DFT results

Si2H6(ads) → SiH3SiH2(ads) + H(ads) on Mo(110) at a F precoverage of 7.1 nm⁻², simulation cell of 1.12 nm² in the surface plane by RPBE//rev-vdW-DF2 (remark: the layer rearranges into a higher form than its reference, and a lower one may exist; an adsorbate has partly split; the barrier may be far too high, as the path may not begin at the reactant's lowest pose) => reverse activation barrier from the separately adsorbed products 1.61 eV